First-principles data

Dicarbonyl(cyclopentadienyl)(ethyl)ruthenium adsorbed on a full inhibitor layer of acetic acid (bound by AcOH → C2H3O2* + ½ H2; 5.6 per nm²), less one molecule per cell, on bare TiN(100) (1.78 nm² cell) was studied in transition-state theory on optB88-vdW//r²SCAN+rVV10 (remark: not checked against measurements; with estimated vibrations), where its Arrhenius parameter E_a of molecular desorption at 250 °C equals 1.25 eV, its log10 of the rate coefficient for molecular desorption in s⁻¹ at 150 °C equals 3.1, its log10 of the rate coefficient for molecular desorption in s⁻¹ at 250 °C equals 5.9 and its log10 of the rate coefficient for molecular desorption in s⁻¹ at 350 °C equals 7.8. Within r²SCAN+rVV10, HfCl4 adsorbed on a full inhibitor layer of butanethiol (bound by BuSH → C4H9S* + ½ H2; 6.1 per nm²) on clean W(110) (1.48 nm² cell) (remark: not checked against measurements) is found to have an E_ads of the molecule (negative = bound) of -0.31 eV. Within r²SCAN+rVV10, the reaction Hf(NMe2)4 → Hf(NMe2)3* + NMe2* (Hf(NMe2)4 = tetrakis(dimethylamido)hafnium) at a full inhibitor layer of aniline (bound by aniline + OH* → C6H6N* + H2O; 4.6 per nm²), less one molecule per cell, on hydroxylated monoclinic HfO2(-111), with 2.3 terminal OH and 2.3 bridging OH per nm² (1.31 nm² cell) (remark: not checked against measurements; from a constrained structure, not a true saddle) is found to have a saddle-point energy relative to the isolated reactants of 3.23 eV, an activation energy E_a referenced to the adsorbed state of 3.98 eV and a ΔE‡ shift of the TS level by the inhibitor (inhibited − uninhibited, best site on each) of 5.51 eV. Within transition-state theory on rev-vdW-DF2//r²SCAN+rVV10, dicobalt hexacarbonyl tert-butylacetylene adsorbed on a full inhibitor layer of aniline (bound by aniline → C6H6N* + ½ H2; 5.4 per nm²) on clean Cu(111) (1.48 nm² cell, gas at 10 Pa) (remark: not checked against measurements; with estimated vibrations) is found to have a log10 θ_eq of the intact molecule at 250 °C, neglecting reactions of -10.2. The reaction O-[C3H9Si]* + NiCp2 → O-Ni(C5H5)* + [C3H9Si]C5H5 (NiCp2 = bis(cyclopentadienyl)nickel) at a full inhibitor layer of (dimethylamino)trimethylsilane (bound by SiMe3(NMe2) + H* → SiC3H9* + C2H7N; 2.8 per nm²) on a-SiO₂ slab with 4.1 surface OH per nm² (1.45 nm² cell, gas at 10 Pa) was studied in transition-state theory on rev-vdW-DF2//r²SCAN+rVV10 (remark: not checked against measurements; one patch of a glass that a learned potential made; the slab has a lower form; with estimated vibrations), where its log10 of the surface reaction rate constant relative to the adsorbed state, k in s⁻¹, T = 250 °C equals -19.4. The reaction [C4H9S]* + MoO2Cl2 → Cl* + [C4H9S]MoO2Cl at a full inhibitor layer of butanethiol (bound by BuSH → C4H9S* + ½ H2; 5.0 per nm²), less one molecule per cell, on Mo(110) surface covered by half a monolayer of oxygen on triply coordinated sites in a (2×1) pattern (1.82 nm² cell, gas at 10 Pa) was studied in transition-state theory on optB88-vdW//r²SCAN+rVV10 (remark: not checked against measurements; the reference layer relaxed to a lower form; the separated products may be too high; with estimated vibrations), where its E_A (Arrhenius) for volatile product desorption at 400 °C equals 1.66 eV and its common logarithm of k_des in s⁻¹ for the volatile product at 400 °C equals 7.1. The reaction [C9H21NO3Si]H* + Ru(EtCp)2 → [C9H21NO3Si]Ru(EtCp)* + EtCpH (Ru(EtCp)2 = bis(ethylcyclopentadienyl)ruthenium) at a full inhibitor layer of (3-aminopropyl)triethoxysilane (bound by APTES → SiC9H22NO3* + H*; 1.7 per nm²) on amorphous Si₃N₄ film surface with NH₂ and NH site densities of 4.3 and 4.3 nm⁻², respectively (1.16 nm² cell) was studied in rev-vdW-DF2//r²SCAN+rVV10 (remark: not checked against measurements; a spectator ligand has slipped on or left its metal; its edge-sharing tetrahedra may be unusually reactive; one patch of a glass that a learned potential made; the reference layer relaxed to a lower form; the slab has a lower form), where its adsorbed-product state energy with respect to the isolated reactants equals 2.49 eV. The reaction Mo(PhEt)2 → C16H19Mo* + H* (by C-H scission; Mo(PhEt)2 = bis(ethylbenzene)molybdenum) on amorphous MoO3 with 4.1 OH per nm² (a model of molybdenum's native oxide) (1.46 nm² cell) was studied in rev-vdW-DF2//r²SCAN+rVV10 (remark: r2SCAN+rVV10 missed its lab check on barriers; a higher saddle may lie on the way; a lower path may exist; one patch of a glass that a learned potential made), where its activation energy E_a referenced to the adsorbed state equals 2.44 eV and its saddle-point energy relative to the isolated reactants equals 0.17 eV. The reaction Si-H* + MoCl5 → Si-MoCl4* + HCl on Si0.5Ge0.5(100)-(2×1), with one H on each dimer atom (1.22 nm² cell) was studied in HSE06-D3(BJ)//r²SCAN+rVV10 with a ωB97M-V cluster correction (remark: not checked against measurements; one random arrangement of the alloy), where its adsorbed-product state energy with respect to the isolated reactants equals -1.10 eV, its ΔE_r for non-interacting reactants going to non-interacting products equals -0.80 eV and its desorption energy of the gaseous by-product equals 0.30 eV. Within r²SCAN+rVV10, the reaction Hf(NMe2)4 → C8H23HfN4* + H* (by C-H scission; Hf(NMe2)4 = tetrakis(dimethylamido)hafnium) at a full inhibitor layer of pentanenitrile (bound by BuCN → C5H8N* + ½ H2; 2.5 per nm²), less one molecule per cell, on bare Ru(0001) (1.57 nm² cell) (remark: an unconfirmed saddle) is found to have a C–H distance between the reacting atoms in the transition state of 1.51 Å, a C–Ru distance between the reacting atoms in the transition state of 2.23 Å and a H–Ru distance between the reacting atoms in the transition state of 1.70 Å. Within transition-state theory on ωB97M-V//r²SCAN+rVV10, the reaction O-H* + InCp → O-In* + CpH (InCp = (cyclopentadienyl)indium) at a full inhibitor layer of (dimethylamino)trimethylsilane (bound by SiMe3(NMe2) + H* → SiC3H9* + C2H7N; 2.7 per nm²) on a-Al₂O₃ slab with 7.2 surface OH per nm² (1.11 nm² cell, gas at 10 Pa) (remark: not checked against measurements; one patch of a glass that a learned potential made; the slab has a lower form; with estimated vibrations) is found to have an Arrhenius activation energy of the surface reaction starting from the adsorbed state at 250 °C of 0.94 eV, a log10 of the surface reaction rate constant relative to the adsorbed state, k in s⁻¹, T = 250 °C of 3.4, a log10 of the reverse rate constant in s⁻¹ at 250 °C of 1.7, a common logarithm of k_des in s⁻¹ for the volatile product at 250 °C of 12.2 and a log10 of the reaction probability per impingement at T = 250 °C of -6.7. The reaction Si-H* + HfCp(NMe2)3 → Si-NMe2* + HfH(C5H5)(NMe2)2 (HfCp(NMe2)3 = (cyclopentadienyl)tris(dimethylamido)hafnium) on 4H-SiC(0001) surface with each outermost Si atom capped by a single H (0.98 nm² cell, gas at 10 Pa) was studied in transition-state theory on r²SCAN+rVV10 (remark: this method missed its lab check on sticking probabilities; on the hexagonally stacked one of this polytype's two terraces; with estimated vibrations), where its log₁₀ of the Arrhenius prefactor for the surface reaction starting from the adsorbed state, in s⁻¹, at 250 °C equals 10.5 and its log10 of the surface reaction rate constant relative to the adsorbed state, k in s⁻¹, T = 250 °C equals -16.7. MoCl5 adsorbed on a full inhibitor layer of ethanol (bound by EtOH + OH* → C2H5O* + H2O; 4.5 per nm²) on hydroxylated m-ZrO₂(1̄11) with 4.5 bridging OH/nm² (1.33 nm² cell) was studied in optB88-vdW//r²SCAN+rVV10 (remark: not checked against measurements), where its E_ads of the molecule (negative = bound) equals -0.77 eV.